Calculated properties

[GGA-PBE] copper indium oxide (Pna2_1): density = 4.916 g/cm³, mean distance to the nearest neighbour = 1.901 Å, lattice constant a = 6.657 Å, lattice constant b = 6.646 Å, lattice constant c = 6.424 Å, shortest distance from Cu to another atom = 1.840 Å
[r²SCAN+D3(BJ)] bcc arsenic: density = 6.809 g/cm³, mean distance to the nearest neighbour = 2.874 Å, lattice constant a = 3.318 Å, shortest distance from As to another atom = 2.874 Å [observed: As (grey metallic (rhombohedral), R-3m): density 5.72 g/cm³]
[GGA-PBE] intermetallic CoCu (Cmme): density = 8.799 g/cm³, mean distance to the nearest neighbour = 2.423 Å, lattice constant a = 2.653 Å, lattice constant b = 4.146 Å, lattice constant c = 8.404 Å, mean distance from the Cu site to its 8 nearest neighbours = 2.490 Å
[PBE+D3(BJ)] ScSbSeTe2 (R3m): density = 5.997 g/cm³, mean distance to the nearest neighbour = 2.861 Å, lattice constant a = 4.056 Å, lattice constant c = 29.20 Å, mean distance from the Sc site to its 6 nearest neighbours = 2.829 Å
[PBE+D3(BJ)] příbramite (CuSbSe2) (Pnma): density = 6.197 g/cm³, mean distance to the nearest neighbour = 2.446 Å, lattice constant a = 6.314 Å, lattice constant b = 3.967 Å, lattice constant c = 14.69 Å, mean distance from the Se site to its first shell of neighbours = 2.440 Å
[r2SCAN meta-GGA] In3NAs2 (P3m1): density = 5.888 g/cm³, mean distance to the nearest neighbour = 2.406 Å, lattice constant a = 4.054 Å, lattice constant c = 10.07 Å, mean distance from the As site to its 4 nearest neighbours = 2.584 Å
[GGA-PBE] Ti (Im-3m), at 2 GPa: density = 4.694 g/cm³, mean distance to the nearest neighbour = 2.802 Å, shortest distance from Ti to another atom = 2.802 Å [observed: Ti (β, bcc, Im-3m) at ambient pressure: density 4.4 g/cm³ (high-temperature phase)]
[GGA-PBE] NaCl-type lithium hydride, +1.5% uniaxial strain along [110]: density = 0.816 g/cm³, mean distance to the nearest neighbour = 1.994 Å, shortest distance from H to its first shell of neighbours = 1.994 Å, longest distance from H to its first shell of neighbours = 2.014 Å, mean transverse strain = -0.097 % [observed: unstrained LiH (Fm-3m): density 0.772 g/cm³]
[GGA-PBEsol] intermetallic Rh2AgCu3 (Pm): density = 10.62 g/cm³, mean distance to the nearest neighbour = 2.582 Å, lattice constant a = 4.579 Å, lattice constant b = 2.665 Å, lattice constant c = 6.462 Å, β of the conventional cell = 90.77 °
[GGA-PBE] Sr2HfTaO6 (P4/mcc): density = 7.674 g/cm³, mean distance to the nearest neighbour = 2.170 Å, lattice constant a = 5.752 Å, lattice constant c = 8.249 Å, mean distance from the Ta site to its 6 nearest neighbours = 2.044 Å
[GGA-PBE] intermetallic CoPd2Fe (P4/mmm): density = 10.01 g/cm³, mean distance to the nearest neighbour = 2.677 Å, lattice constant a = 3.792 Å, lattice constant c = 3.779 Å, mean distance from the Pd site to its 12 nearest neighbours = 2.678 Å
[DFT-LDA] rock-salt hafnium monoboride: density = 11.66 g/cm³, mean distance to the nearest neighbour = 2.380 Å, lattice constant a = 4.759 Å, mean distance from the B site to its 6 nearest neighbours = 2.380 Å [observed: density 12.8 g/cm³ (cubic), a = 4.62 Å (NaCl type (B1), phase has wide homogeneity range, X-ray diffraction)]
[GGA-PBEsol] K3SbAs2Cl2 (Fmm2), at 3 GPa: density = 3.727 g/cm³, mean distance to the nearest neighbour = 2.802 Å, mean distance from the K site to its first shell of neighbours = 3.156 Å
[GGA-PBEsol] La2ZnPbO6 (lanthanum zinc lead oxide) (P4/mmm): density = 7.873 g/cm³, mean distance to the nearest neighbour = 2.154 Å, lattice constant a = 4.069 Å, lattice constant c = 8.235 Å, mean distance from the Pb site to its 6 nearest neighbours = 2.061 Å
[GGA-PBEsol] intermetallic MgNi2Ga (Fm-3m): density = 7.045 g/cm³, mean distance to the nearest neighbour = 2.529 Å, lattice constant a = 5.841 Å, mean distance from the Ga site to its 8 nearest neighbours = 2.529 Å
[GGA-PBE] ordered Al0.5Ga0.5N (R-3m): density = 5.691 g/cm³, mean distance to the nearest neighbour = 2.072 Å, lattice constant a = 2.952 Å, lattice constant c = 14.47 Å, mean distance from the Al site to its 6 nearest neighbours = 2.057 Å